Computed values

With r2SCAN+rVV10, we obtain for the reaction Na-O + H2O → Na-OH + H-O of one molecule with one Na-O bond in Na₂Si₂O₅ in the amorphous state (at one 2.2 Å bond picked as typical, with the attacked Na bonded to 6 O, and the leaving O to 1 Si and 3 Na at angles of 93°, 103° and 124° to the bond, at the transition state) (remark: a learned potential made the glass; other bonds change too; the attacked bond doesn't fully break) a QTAIM charge of the attacked Na center of 0.88 e, a partial charge (Bader) on the leaving O of -1.46 e, a q_Bader(O of the molecule) of -1.40 e and an atoms-in-molecules (AIM) net charge of the transferred hydrogen of 0.60 e.